Simulation summary

* V3AuC2 [P63/mmc]: r2SCAN meta-GGA average net Bader charge per V atom 1.42 e, average net Bader charge per Au atom -0.81 e, average net Bader charge per C atom -1.73 e
* C10H14CuN2O6Se [P-1]: r2SCAN+rVV10 formation energy relative to the convex hull 225 meV per atom, atomization energy per atom 4.62 eV/atom, density ρ 2.11 g/cm³
* Mn3O5 [P-1]: HSE06 hybrid DFT max abs(m) in Mn atomic spheres 3.42 μB
* CaRh6Si3As [P-6m2]: r2SCAN meta-GGA 4d-projected electron count per Rh site in the occupied bands 8.4, mean energy of the filled rhodium 4d states measured from the Fermi level -2.91 eV, 3p-projected electron count per Si site in the occupied bands 2.7, mean energy of the filled silicon 3p states measured from the Fermi level -4.10 eV, 4s-projected electron count per As site in the occupied bands 1.5, mean energy of the filled arsenic 4s states measured from the Fermi level -12.89 eV